{"compound": "acid hydrolysis of the Si-N bond in the silicon oxynitride cluster model Si(OSiH₃)₂(OH)-NHSiH₃ by aqueous H₃O⁺", "system": "plus 3 explicit H2O, etchant conc. 1 M, proceeding associatively", "method": "ωB97M-V/SMD//B3LYP-D4", "remark": "this method missed its lab check", "Gibbs energy change ΔG for forming the prereaction complex from the separated reactants at 25 °C [kJ/mol]": 32.4, "Gibbs free energy of the first transition state (Si-O bond formation) relative to the separated reactants at 25 °C [kJ/mol]": 47.6, "Gibbs free energy change for forming the intermediate adduct from the separated reactants at 25 °C [kJ/mol]": 29.4, "ΔG‡ of the second TS (Si–N scission with H transfer, 25 °C) measured from the separated reactants [kJ/mol]": 45.9, "free energy of the product complex with respect to the isolated reactants at 25 °C [kJ/mol]": -26.4}
{"compound": "hydrogen impurity at the Σ5 (210)[001] symmetric tilt boundary in fcc rhodium", "system": "interstitial impurity, 6.19 impurity atoms per nm²", "method": "r2SCAN meta-GGA", "minimum H-Rh distance [Å]": 1.90, "H solute Bader net charge [e]": -0.09, "grain boundary expansion relative to the clean boundary, measured along the boundary normal [Å]": 0.08}
{"compound": "attack of H₂SO₄(aq) that breaks the Si–N bond of SiF₃-N(SiH₃)₂ (a cluster representing silicon nitride)", "system": "extra explicit H2O: 3, etchant: 1 mol/L, preassociated, mechanism: associative", "method": "PBE0-D3(BJ)/SMD//B3LYP-D4", "remark": "this method missed its lab check", "Gibbs energy change ΔG for forming the prereaction complex from the separated reactants at 25 °C [kJ/mol]": 36.1, "Gibbs free energy of the first intermediate (adduct) relative to the separated reactants at 25 °C [kJ/mol]": 39.4, "Gibbs free energy change from the isolated reactants to the second transition state (hydrogen transfer) at 25 °C [kJ/mol]": 48.4, "ΔG of the second intermediate vs. separated reactants (adduct, 25 °C) [kJ/mol]": 39.3, "Gibbs free energy of the third intermediate (adduct) relative to the separated reactants at 25 °C [kJ/mol]": 26.3, "Gibbs energy of the fourth transition state relative to the separated reactants (Si-O forms and H transfer, 25 °C) [kJ/mol]": 51.7}
{"compound": "amorphous Al₂O₃ with 7.2 OH/nm²", "system": "H2 adsorbed on a full inhibitor layer of ethanol (bound by EtOH + OH* → C2H5O* + H2O; 5.4 per nm²), A = 1.11 nm² per cell", "method": "rev-vdW-DF2//r2SCAN+rVV10", "remark": "r2SCAN+rVV10 missed its lab check on layers' densities and losses; one patch of a glass that a learned potential made; the reference surface relaxed to a lower form; the slab has a lower form", "adsorption energy of the intact molecule, negative when bound [eV]": -0.05}
{"compound": "individual Ru ad-atom on Ru(0001) whose topmost layer has one in four atoms replaced by Ti", "method": "r2SCAN+rVV10", "remark": "not checked against measurements; the added element's arrangement is assumed", "Ea for hopping along the fast-diffusion direction [eV]": 0.701}
{"compound": "the gas-phase dissociative electron attachment e⁻ + C6F12O → CF3CFC(O)CF(CF3)2 + F⁻", "system": "parent molecule: perfluoro(2-methyl-3-pentanone)", "method": "ωB97M-V//ωB97X-D3(BJ)", "remark": "not checked against measurements", "thermodynamic threshold energy at 0 K [eV]": 1.19}
{"compound": "Ni(CH₂CHCH₂)* dissociation to Ni(CH₂CHCH)* + H* on the NiSi(111) surface exposing both Ni and Si", "method": "r2SCAN+rVV10//rev-vdW-DF2", "remark": "this method puts whole depositions too far uphill", "ΔE_rxn (species adsorbed separately) [eV]": -0.31}
{"compound": "ZrO₂:(La,F) in the polar Pca2₁ phase, 6.25% cation-site La and 3.12% anion-site F", "system": "at zero stress, single quasirandom Zr₃₀La₂O₆₂F₂ supercell without domain walls, tensor axes: 1 long axis, 3 along P (P = 0 in fluorite)", "method": "r2SCAN meta-GGA", "remark": "not checked against measurements", "piezoelectric tensor component d33 [pm/V]": -2.1, "piezoelectric tensor component d31 [pm/V]": -5.0, "piezoelectric tensor component d32 [pm/V]": -2.1, "piezoelectric tensor component d15 [pm/V]": -4.6, "piezoelectric tensor component d24 [pm/V]": 10.0, "substrate-clamped piezoelectric response d33,f along c [pm/V]": -4.21}
{"compound": "PdAl", "space_group": "P2₁3, No. 198", "system": "ideal stoichiometry", "method": "r2SCAN + transition-state theory with r2SCAN vibrations", "remark": "this method missed its lab check on diffusion in compounds", "diffusion activation energy Q of Al for net transport, not tracer diffusion, at 300 °C [eV]": 2.81, "log₁₀ of the Al diffusivity for net mass transport (not the tracer diffusivity) in cm²/s at 100 °C": -38.8, "log₁₀ of the Al diffusivity for net mass transport (not the tracer diffusivity) in cm²/s at 300 °C": -25.5, "log₁₀ of the Al diffusivity for net mass transport (not the tracer diffusivity) in cm²/s at 400 °C": -21.9, "pre-exponential factor of the net-transport (not tracer) diffusion coefficient of Al [cm²/s]": 0.2, "activation volume for net-transport (non-tracer) diffusion of Al [atomic volumes]": 1.00}
{"compound": "gas-phase dissociation AlHMe2⁺ → AlHMe + CH3⁺", "method": "ωB97M-V//ωB97X-D3(BJ)", "remark": "not checked against measurements", "dissociation energy (T = 0 K) [eV]": 4.16}
{"compound": "hydrogen interstitial close to the amorphous Al₂O₃/amorphous InGa₃Zn₂O₈ interface", "system": "depth of 6.4 Å in amorphous InGa₃Zn₂O₈ from interface 1, 1 O neighbor(s) in charge state +1, 2 Zn neighbor(s) in charge state -1", "method": "HSE06 hybrid DFT", "remark": "one site in one model; one charge is only metastable; the glass itself may hold the carrier; this method missed its lab check", "Et − Ev (+1/-1), a-InGa₃Zn₂O₈ [eV]": 3.50, "Ec − E(+1/-1), amorphous InGa₃Zn₂O₈ [eV]": -0.64, "Et − Ev (+1/-1), a-Al₂O₃ [eV]": 3.28, "Ec − E(+1/-1), amorphous Al₂O₃ [eV]": 2.16}
{"compound": "an N vacancy near the interface of SiO2 on Si3N4", "system": "0.7 Å into the amorphous Si3N4 from interface 1, at a site bonded to 3 Si", "method": "HSE06 hybrid DFT", "remark": "one site in one model; a metastable level; this method missed its lab check", "Et − Ev (0/-1), a-Si₃N₄ [eV]": 2.78, "Ec − E(0/-1), amorphous Si₃N₄ [eV]": 1.67, "Et − Ev (0/-1), a-SiO₂ [eV]": 5.20, "Ec − E(0/-1), amorphous SiO₂ [eV]": 2.28}